elementary step SiH₂CH₃* → CH₃* + SiH₂* on the (210) surface of TiSi
functional: non-spin-polarized r2SCAN+rVV10//rev-vdW-DF2 in VASP
remark: the same calculation in rev-vdW-DF2 missed its lab check; these minima needn't be the lowest
activation barrier of the forward step, referenced to the local minimum just before the saddle point: 1.025 eV
reverse activation energy relative to the adjacent product-side local minimum: 0.325 eV

the gas-phase dissociative ionization e⁻ + AsH2(OiPr) → AsH2 + OiPr⁺ (rearranged) + 2 e⁻
functional: ωB97M-V//ωB97X-D3(BJ)
remark: not checked against measurements
minimum energy thermochemically required for the reaction at 0 K: 8.38 eV

Si(111) with a monolayer of H in on-top sites (one per top-layer Si), recoil ejection of SiH from the surface, kick 25° from the outward normal at a random open azimuth to the group SiH as a whole, which has 3 Si-Si bonds to the surface and whose Si lies 1.50 Å below the highest atom, 1.15 nm² cell at 0 K, one trajectory after a recoil of 10.03 eV
functional: r2SCAN molecular dynamics
height gain of the SiH after 93.36 fs: 3.52 Å
height gain of the SiH after 119.26 fs: 4.02 Å
height gain of the SiH after 149.94 fs: 4.50 Å

Ni3Si (space group Pm-3m), randomly placed Si atoms on Ni sites, 5.8 per 100 lattice sites, or 8% of the Ni sites
functional: r2SCAN on PBEsol geometries
estimated relative weight of Si states in the Fermi-level PDOS: 6 %
estimated relative weight of Ni states in the Fermi-level PDOS: 94 %

substitutional Cu on Si sites at the Σ11 (113)[11̄0] STGB in fluorite CoSi₂, areal solute density 1.07 atoms/nm²
functional: DFT (r2SCAN)
minimum Cu-Si internuclear distance: 2.25 Å
minimum Cu-Co internuclear distance: 2.34 Å
grain boundary expansion relative to the clean boundary, measured along the boundary normal: -0.01 Å

RuO(chd) adsorbed on Ru(10-15), chd: 1,3-cyclohexadiene
functional: rev-vdW-DF2
adsorbate net charge from Bader charge analysis: -0.85 e
work function change upon adsorption at one adsorbate per 1.35 nm²: -0.44 eV
maximum harmonic vibrational wavenumber of the adsorbate: 3022 cm-1

an isolated pair of neutral Si and P atoms, lowest electronic state found, classical scattering by the repulsive part of the potential, P striking Si at rest, by laboratory energy
functional: scalar-relativistic r2SCAN
remark: not checked against measurements
nuclear stopping cross section at 210 eV: 302 eV Å²
nuclear stopping cross section at 631 eV: 479 eV Å²
nuclear stopping cross section at 2103 eV: 737 eV Å²
nuclear stopping cross section at 6309 eV: 889 eV Å²

amorphous indium-zinc oxide (1:3 In:Zn), Zn atom (neighbours O at 1.97, 2.02 and 2.07 Å; H at 1.61 Å; nearest metal Zn at 2.90 Å; 1.61 Å from the defect) at interstitial H (charge -1; as H on metal; nearest metals Zn at 1.6 Å, Zn at 1.9 Å, In at 2.9 Å, Zn at 3.0 Å and Zn at 3.0 Å)
functional: DFT (r2SCAN)
remark: such values missed their lab check; a learned potential made the glass; usually not the lowest form at this charge
C_Q (e²qQ/h) of ⁶⁷Zn: -15.2 MHz
EFG asymmetry parameter η: 0.42

a shorted capacitor of polar (Pca21) Hf0.5Zr0.5O2 (111) between Cr(111) electrodes, 6 cation planes thick, ordered alloy, bcc Cr strained to fit the film, abrupt single-domain model, polarization counted from cubic fluorite, planes counted from the interface that the polarization points away from
functional: r2SCAN+rVV10
remark: not checked against measurements; the electrode is strained by up to 6.0%
out-of-plane polar off-centering of cations relative to anions in cation plane 1: 0.18 Å
out-of-plane polar off-centering of cations relative to anions in cation plane 2: 0.20 Å
out-of-plane polar off-centering of cations relative to anions in cation plane 3: 0.19 Å
out-of-plane polar off-centering of cations relative to anions in cation plane 4: 0.19 Å
out-of-plane polar off-centering of cations relative to anions in cation plane 5: 0.20 Å
out-of-plane polar off-centering of cations relative to anions in cation plane 6: 0.24 Å

In-Ga-Zn oxide (amorphous, 4:2:3 metal atomic ratio), Ga atom (bonded to 4 O at 1.81 to 1.89 Å), defect-free quenched configuration #4
functional: HSE06 on r2SCAN geometries
remark: such values missed their lab check; a learned potential made the glass
⁷¹Ga QCC (C_Q): -19.6 MHz

non-crystalline InGaZnO₄ formed by cooling at 3 kelvin per picosecond, O atom (bonded to 1 Ga and 3 Zn; 3.44 Å from the defect) at an O vacancy (charge 0; the missing O was bonded to 2 In and 1 Zn; nearest metals In at 1.8 Å, In at 1.9 Å, Zn at 2.0 Å, Ga at 3.0 Å and Zn at 3.4 Å)
functional: LAK on r2SCAN geometries
remark: such values missed their lab check; a learned potential made the glass
¹⁷O NMR quadrupolar coupling parameter C_Q: 3.64 MHz

phosphorus–lead neutral-atom pair in isolation, lowest potential curve found, separated-atom asymptote set to zero
functional: scalar-relativistic r2SCAN
remark: not checked against measurements; lacks spin-orbit coupling, which matters here
two-body interaction energy at 1.6 Å separation: 9.705 eV
two-body interaction energy at 1.8 Å separation: 2.030 eV
two-body interaction energy at 2 Å separation: -1.197 eV
two-body interaction energy at 2.2 Å separation: -2.248 eV

the reaction NH3* → NH2* + H* on Si-terminated ZrSi2(021) (axes c < a < b)
functional: harmonic transition-state theory on rev-vdW-DF2
remark: this method missed its lab check on barriers
log10 of the forward rate constant in s⁻¹ at 200 °C: 5.2
log10 of the forward rate constant in s⁻¹ at 300 °C: 6.5
log10 of the forward rate constant in s⁻¹ at 400 °C: 7.4
log10 of the reverse rate constant in s⁻¹ at 300 °C, per site at unit coverages: -3.5
log₁₀ of the surface reaction probability per collision from the gas phase at 300 °C: -1.7

ZnO (zinc monoxide), N-for-O substitution complexed with a Cu-for-Zn substitution, charge +2, spin 1, about Cs symmetry, nucleus: Zn with 3 O at 1.95 Å and 1 N at 2.13 Å, 2.13 Å from the atom with the most spin
functional: hybrid DFT (HSE06)
remark: the isotropic part lacks core polarization
principal component of A(⁶⁷Zn) with the smallest absolute value: 2.24 MHz
middle ⁶⁷Zn A-tensor principal value (ordered by magnitude): 3.49 MHz
⁶⁷Zn HFC tensor eigenvalue of greatest magnitude: 6.24 MHz

CaF2 (space group Fm-3m), interstitial Zn, with the pure elements as reservoirs
functional: hybrid DFT (HSE06)
remark: a lower state may be missing; not checked against measurements
formation energy with the Fermi level at midgap: 2.15 eV
thermodynamically stable charge state at EF = E_VBM + Eg/2: 2 e
formation energy at the VBM for charge state +2: -7.29 eV
formation energy at the VBM for charge state 0: 5.04 eV
formation energy at the VBM for charge state -2: 22.45 eV

iridium–gold neutral-atom pair in isolation, lowest potential curve found, separated-atom asymptote set to zero
functional: scalar-relativistic LDA
remark: not checked against measurements; lacks spin-orbit coupling, which matters here
two-body interaction energy at 2 Å separation: -0.939 eV
two-body interaction energy at 2.2 Å separation: -2.897 eV
two-body interaction energy at 2.4 Å separation: -3.304 eV

gas-phase reaction GaI3 + NH3 → GaI2(NH2) + HI
functional: transition-state theory on CCSD(T)//ωB97M-V
remark: not checked against measurements; the saddle lies below the separated products; the barrier from the reactants' complex may be much higher
log10 of the effective first-order rate constant in s⁻¹ for 100 Pa of coreactant at 200 °C: -4.5
log10 of the effective first-order rate constant in s⁻¹ for 100 Pa of coreactant at 300 °C: -3.1
log10 of the effective first-order rate constant in s⁻¹ for 100 Pa of coreactant at 400 °C: -2.2

gas-phase abstraction Ir(acac)(CO)2 + CH3 → Ir(CH3C(O)CHC(CH2)O)(CO)2 + CH4, acac: acetylacetonate
functional: transition-state theory with Eckart tunneling on ωB97M-V//ωB97X-D3(BJ)
remark: not checked against measurements
log10 of the reaction efficiency k/k_coll at 100 °C in the high-pressure limit: -8.6
log10 of the reaction efficiency k/k_coll at 200 °C in the high-pressure limit: -7.8
log10 of the reaction efficiency k/k_coll at 300 °C in the high-pressure limit: -7.1
log10 of the reaction efficiency k/k_coll at 400 °C in the high-pressure limit: -6.6

SrNiGe2 (space group Cmcm), r2SCAN structure, axes c < a < b
functional: LAK + Boltzmann transport with a constant mean free path
remark: the same calculation in r2SCAN missed its lab check; so anisotropic that a polycrystal's value can lie far from the mean
single-band carrier concentration at 295 K from the absolute value of the mean RH: 9.44 ×10²² cm⁻³
Hall mobility at 295 K divided by the mean free path in nm: 0.472 cm²/Vs

aqueous conversion of [Hf(NH3)(OH)2(H2O)5]²⁺ (dodecahedral, singlet) to [Hf(NH3)(OH)2(H2O)4]²⁺ (pentagonal bipyramidal, singlet), water gained or lost referenced to the liquid
functional: PBE0-D3(BJ)/SMD//B3LYP-D4 with no outer waters
remark: not checked against measurements
ΔG°(25 °C): -20.7 kJ mol⁻¹

amorphous In-Ga oxide (In:Ga = 3:1), In atom (bonded to 6 O; 3.59 Å from the defect) at an O vacancy holding one H (charge -1; as H on metal; the missing O was bonded to 4 In; nearest metals Ga at 1.6 Å, In at 2.2 Å, In at 2.3 Å, In at 2.6 Å and In at 3.7 Å)
functional: DFT (r2SCAN)
remark: not checked against measurements; a learned potential made the glass; it may ionize in a larger cell; metals trap two of the electrons, and in HSE06 such forms are almost never as stable as charge +1; without the cell's charged background, about 0.2 eV higher per unit of positive charge; with the core hole its sign may differ
initial-state In 1s core-level binding energy shift relative to the In average in the defect-free film: 0.33 eV
initial-state chemical shift of the In 1s XPS binding energy from the same atom's defect-free value: 0.13 eV

ferroelectric Pca2_1 Hf₀.₅Zr₀.₅O₂(001) film sandwiched between Mo(110) electrodes under short-circuit conditions, 8 cation planes thick, ordered alloy, bcc Mo strained to fit the film, abrupt single-domain model, polarization counted from cubic fluorite, with Ta in place of all the outermost cations and 1/2 O added for each outermost cation at its top interface, at the top electrode
functional: TASK on r2SCAN+rVV10 geometries
remark: the same calculation in r2SCAN+rVV10 missed its lab check; includes any change in the interface's bonding
electron barrier with polarization pointing away from the electrode minus that with it pointing toward the electrode: 0.83 eV

LiZnGe (space group P6̄m2), structure optimized with r2SCAN
functional: r2SCAN + SOC + Boltzmann transport with a constant mean free path
remark: the same calculation in r2SCAN missed its lab check; so anisotropic that a polycrystal's value can lie far from the mean
single-band carrier concentration at 295 K from the absolute value of the mean RH: 0.710 ×10²² cm⁻³
Hall mobility at 295 K divided by the mean free path in nm: 3.46 cm²/Vs

ZnTe (zinc telluride), As-for-Te substitution, μi = μi(pure element) for every species
functional: hybrid DFT (HSE06)
remark: not checked against measurements
formation energy with the Fermi level at midgap: 0.60 eV
thermodynamically stable charge state at EF = E_VBM + Eg/2: -1 e
formation energy at the VBM for charge state 0: 1.54 eV
formation energy at the VBM for charge state -1: 1.76 eV

otherwise H-terminated Ge(110), reaction Ga(CH3)3(g) → Ga(CH3)2* + CH3* (dissociative adsorption) at two bonded surface atoms (bare Ge and bare Ge), cell cross-section 1.36 nm² parallel to the surface
functional: r2SCAN+rVV10
remark: not checked against measurements
adsorption energy prior to reaction, negative for binding: -0.65 eV
E(product) − E(separated reactants): -2.10 eV

hydroxylated α-cristobalite SiO₂(101) (single silanols, 4.9 OH/nm²), reacted bis(N,N'-diisopropylacetamidinato)magnesium (turned into C16H36MgN4 (with H2 from the slab, on O)), θ = 0.61 nm⁻²
functional: r2SCAN on r2SCAN+rVV10 geometries
remark: other products may be lower
adsorbate-induced vacuum level shift relative to the adsorbate-free surface: -1.57 eV

gaseous GeH2FCl, name: chlorofluorogermane
functional: ωB97X-D3(BJ)
Hirshfeld charge of the germanium atom: 0.46 e
Hirshfeld partial charge on each hydrogen atom: -0.03 e
Hirshfeld charge of the fluorine atom: -0.24 e
Hirshfeld charge of the chlorine atom: -0.15 e

β-Ga₂O₃ (space group C2/m) doped with 3.2×10²¹ cm⁻³ Ti (8.33% substitution on the Ga sublattice), periodic neutral impurity centers, 6 O in the first coordination shell, pristine r2SCAN lattice vectors, non-SOC calculation
functional: HSE06 on r2SCAN geometries
remark: not checked against measurements
mean energy of the lowest minority-spin Ti d level in the conduction band (above the valence band edge): 6.82 eV
bottom of the lowest minority-spin Ti d level in the conduction band (above the valence band edge): 6.52 eV
top of the lowest minority-spin Ti d level in the conduction band (above the valence band edge): 7.02 eV
filling of the lowest minority-spin Ti d level in the conduction band: 0.0 %
share on Ti of the lowest minority-spin Ti d level in the conduction band: 77 %

an isolated pair of neutral Cl and Zr atoms, lowest electronic state found, classical scattering by the repulsive part of the potential, by centre-of-mass energy
functional: scalar-relativistic r2SCAN
remark: not checked against measurements
transport cross-section σtr at E = 100 eV: 4.07 Å²
transport cross-section σtr at E = 300 eV: 2.45 Å²
transport cross-section σtr at E = 1000 eV: 1.20 Å²
transport cross-section σtr at E = 3000 eV: 0.574 Å²

bare (0001) surface of α-Al₂O₃, ordered monolayer of the sulfonic acid C10H5F17O3S (R-SO3H → RSO3* + H*, R = 1H,1H,2H,2H-perfluorodecyl, H* on a surface anion), molecules packed at 3.41 per nm², 2 to a cell
functional: BEEF-vdW on rev-vdW-DF2 geometries
remark: this kind of calculation missed its lab check; such changes were mostly too negative
work function shift ΔΦ on coating (vacuum-level step, excluding band bending): 1.01 eV

gaseous Cu(OH)(dmap), name: (1-dimethylamino-2-propoxo)(hydroxo)copper
functional: ωB97M-V//ωB97X-D3(BJ)
Cu-centred 3d character of the orbital holding the additional electron in the structurally rearranged anion: 58 %
O-centred 2p character of the orbital holding the additional electron in the structurally rearranged anion: 21 %
Cu-centred 4s character of the orbital holding the additional electron in the structurally rearranged anion: 16 %
root-mean-square (RMS) radius of the attached electron's orbital in the structurally rearranged anion: 1.4 Å

gaseous WHBr3
functional: r2SCAN-D4//PBE0-D3(BJ)
E(BS singlet) − E(triplet): 33.4 kJ mol⁻¹